DFT results

crystal; symmetry; theory; result
VK3O3S; P21/m; r²SCAN shifted to the HSE06 gap; "refractive index at long wavelengths 1.81; electronic permittivity 3.28; refractive index at 589 nm 1.86; birefringence at long wavelengths 0.085; birefringence at 589 nm 0.119; Abbe number 21"
GaK; Pnma; r2SCAN; "field gradient Vzz (K) -1.90 ×10²¹ V/m²; field gradient's asymmetry (K) 0.49; quadrupole coupling size (K) 2.77 MHz; highest NQR line (K) 1.44 MHz; field gradient Vzz (Ga) -11.4 ×10²¹ V/m²; field gradient's asymmetry (Ga) 0.13"